compound, symmetry, system, method, result
TlTaO3, P4mm, -, DFT-r2SCAN, ρ 8.95 g/cm³; E_coh 6.12 eV per atom
PdCuAuZn, P4/nmm, -, DFT-r2SCAN, atomic volume 14.3 Å³/atom
GdScWO6, Pna2_1, -, PBE0, theoretical electronic band gap 5.68 eV
TiCuSn, P63/mmc, -, DFT-r2SCAN, rigidity modulus 60 GPa; E 155 GPa
Ca2Zr3O8, Pm, no spin, DFT-r2SCAN, ρ 4.72 g/cm³; E_coh 6.97 eV per atom
La2Zn7, Cmcm, -, DFT-PBE, theoretical electronic band gap 0.00 eV
Li13Pd3, C2/m, -, DFT-r2SCAN, ρ 2.72 g/cm³; E_hull (compound itself excluded from the hull) 11 meV/atom; E_coh 2.25 eV per atom; density of states at the Fermi energy 0.28 per eV per atom
LiCd9Ti4Cl26, R3, -, r²SCAN+U+rVV10, enthalpy of formation -1.48 eV per atom
Ba2LaMg3, P63/mmc, -, DFT-r2SCAN, atomic volume 37.8 Å³/atom
KFeBr4, Pnma, -, r²SCAN+rVV10, ρ 3.42 g/cm³; E_hull (compound itself excluded from the hull) 18 meV/atom; E_coh 3.11 eV per atom
Na5LiO3, Cm, -, DFT-PBE, magnetic moment 0.00 μB/atom
Na2MgCl4, Pbam, -, DFT-HSE06, theoretical electronic band gap 6.40 eV
K2SnBr6, P4/mnc, -, r²SCAN+rVV10, magnetic moment 0.00 μB/atom
LiSr2H4, I4/mmm, -, DFT-r2SCAN, enthalpy of formation -0.47 eV per atom
Bi2PtO2, I4/mmm, -, r²SCAN+rVV10, enthalpy of formation -0.66 eV per atom
TiNbS2, P21/m, -, DFT-r2SCAN, magnetic moment 0.00 μB/atom